fluorinated (010)-oriented beta-phase Ga₂O₃, fluorine areal density 11.6×10¹⁴ cm⁻², reaction Ga* + 3 F* + 3 SiH4(g) → Ga vacancy + GaH3(g) + 3 SiH3F(g) at a top Ga atom (originally bonded to 3 F and 2 O), cell area 1.37 nm² | ωB97M-V//r2SCAN+rVV10 (remark: r2SCAN+rVV10 missed its lab check on which materials etch; the surface is metastable, as it has a lower form) | net reaction energy per atom removed: 3.24 eV
bulk Rh [Fm-3m], etch reaction Rh(s) + 2 HCl(g) + CO(g) → RhCl2(CO)(g) + H2(g) | rev-vdW-DF2//r2SCAN+rVV10 (remark: only r2SCAN+rVV10 has a lab check's verdict) | net reaction energy per atom removed: 0.86 eV
α-AlF3(01-12) at its fivefold site, reaction Al* + 3 F* + CO(g) → Al vacancy + AlF3(CO)(g) at a top Al atom (originally bonded to 5 F), 1.92 nm² cell | r2SCAN+rVV10 (remark: not checked against measurements) | net reaction energy per atom removed: 4.95 eV
ScF3(100) at its fivefold site, reaction Sc* + 3 F* + 2 H(Me2amd)(g) → Sc vacancy + ScF(Me2amd)2(g) + 2 HF(g) (Me2amd = N,N'-dimethylacetamidinate) at a top Sc atom (originally bonded to 5 F), 1.62 nm² cell | r2SCAN+rVV10 (remark: this method missed its lab check on which materials etch; the vacancy's form may be peculiar to r2SCAN+rVV10) | net reaction energy per atom removed: 5.83 eV
MgCl2(10-14), reaction Mg* + 2 Cl* + 2 NH3(g) → Mg vacancy + MgCl2(NH3)2(g) at a top Mg atom (originally bonded to 5 Cl), 1.56 nm² cell | RPBE//r2SCAN+rVV10 (remark: not checked against measurements) | net reaction energy per atom removed: 0.10 eV
fluorinated bixbyite In2O3(111), with 3.4 F per nm², reaction In* + 3 F* + 3 Hacac(g) → In vacancy + In(acac)3(g) + 3 HF(g) at a top In atom (originally bonded to 3 O and 3 F), 1.78 nm² cell | rev-vdW-DF2//r2SCAN+rVV10 (remark: r2SCAN+rVV10 missed its lab check on which materials etch) | net reaction energy per atom removed: 4.27 eV
(10-14) NiCl₂, reaction Ni* + 2 Cl* + en(g) → Ni vacancy + NiCl2(en)(g) (en = ethylenediamine) at a top Ni atom (originally bonded to 5 Cl), cell area 1.44 nm² | RPBE//r2SCAN+rVV10 (remark: not checked against measurements) | net reaction energy per atom removed: -0.04 eV
α-Al₂O₃(0001) slab with a fluorinated surface holding 10.2 F per nm², reaction Al* + 3 F* + PMe3(g) → Al vacancy + AlF3(PMe3)(g) at a top Al atom (originally bonded to 3 F and 3 O), restructured surface, 1.37 nm² supercell | rev-vdW-DF2//r2SCAN+rVV10 (remark: not checked against measurements; the starting site has a lower form; the surface has many rebuilt forms, and lower ones may exist) | net reaction energy per atom removed: 2.52 eV